Simulation summary

Q: What does ωB97M-V//ωB97X-D3(BJ) give for the formation of Nb(SiH<sub>3</sub>)F<sub>3</sub>⁺ by gas-phase elimination of atomic F from the rearranged molecular ion Nb(SiH<sub>3</sub>)F<sub>4</sub>⁺ (remark: not checked against measurements; a ground state's spin is unsure)?
A: The dissociation energy at 0 K is 5.30 eV.

Task: estimate the ωB97M-V//ωB97X-D3(BJ) result for the RhI + O⁺ dissociation channel of isolated RhOI⁺ (remark: not checked against measurements; a ground state's spin is unsure).
Answer: dissociation energy at 0 K 8.07 eV

Task: estimate the ωB97M-V//ωB97X-D3(BJ) result for the gas-phase dissociation Cu(acac)(OH2)⁻ (in loosely held pieces) → Cu(OH2) + acac⁻ (acac: acetylacetonato) (remark: not checked against measurements).
Answer: dissociation energy at 0 K 1.27 eV

Q: What does ωB97M-V//ωB97X-D3(BJ) give for the gas-phase dissociation InMe(O2CH)⁺ → InMe + O2CH⁺ (rearranged) (remark: not checked against measurements)?
A: The dissociation energy at 0 K is 3.75 eV.